Simulation summary

formula & space group & case & functional & remark & highest zone-center phonon frequency [cm⁻¹] \\
\hline
MnCo & Pmma & +1% biaxial strain in the (001) plane, other dimensions held & HSEsol & without LO-TO splitting & 317 \\